1. BaCaMgAu2 (I-4m2), Ag substituting for Mg, 1 in 5: r2SCAN meta-GGA substitution energy -0.07 eV
2. barium chromate(VI) (I41/amd), (110)-oriented surface, 5.6 Å film: SCAN+rVV10 theoretical smallest direct gap 3.205 eV; vs measured: bulk BaCrO4 (Pnma): band gap = 2.63 eV
3. Ta5Mo3(010) surface (C2/m), 8.0 Å film: DFT (PBEsol) work function 3.96 eV
4. Rb2CdFCl3 (Immm): r2SCAN meta-GGA volume 27.6 Å³ per atom